Calculated properties

Compound & Case & Functional & Remark & Minimum energy thermochemically required for the reaction at 0 K [eV] \\
\hline
gas-phase dissociative ionization e⁻ + InMe2(OMe) → InMe2 + OCH3⁺ (rearranged) + 2 e⁻ & - & B2GP-PLYP-D3(BJ)//ωB97X-D3(BJ) & not checked against measurements & 10.57 \\
gas-phase ion-pair formation e⁻ + Mo(CO)2(CNMe) → Mo(CO)(CNMe)⁻ + CO⁺ + e⁻ & CNMe: methyl isocyanide & B2GP-PLYP-D3(BJ)//ωB97X-D3(BJ) & not checked against measurements; spin-contaminated & 15.70 \\